Calculated properties

intermetallic LiZnAl$_{2}$ (space group P4/mmm, no. 123) by PBEsol => total magnetic moment per atom 0.00 Bohr magnetons per atom
SrBaGeO$_{4}$ (space group Pnma, no. 62) by r²SCAN => total magnetic moment per atom 0.00 Bohr magnetons per atom
tetragonal perovskite CaRbF$_{3}$ by r²SCAN => total magnetic moment per atom 0.00 Bohr magnetons per atom
AgCs$_{2}$SbTe$_{4}$ (space group I$\bar{4}$2m, no. 121) by r2SCAN+rVV10 => total magnetic moment per atom 0.00 Bohr magnetons per atom